First-principles data

| Formula | Space group | Functional | Remark | ΔH_mix from the Im-3m end members K and Li [meV per atom] |
|---|---|---|---|---|
| KLi3 | Fm-3m | WC | doubtful: it includes the strain energy of another functional's geometry | 163.7 |